Simulation summary

Compound, Case, Functional, Remark, Cu–H bond length [angstrom], Shortest Cu–Cu bond [angstrom], Maximum bond distance r_max(Cu–Cu) [angstrom], Copper–germanium bond distance to the adsorbate [angstrom]
Cu(111) (clean surface), "surface Cu atom (bonded to H and 9 Cu, and to Ge of the adsorbate; 0.1 Å above the adsorbate-free surface's top heavy atom; one of 2 alike) beside the adsorbed product of the step GeH4 → GeH3* + H*, coverage 1.14 per nm²", r²SCAN+rVV10, the product may have lower forms, 1.74, 2.49, 2.59, 2.64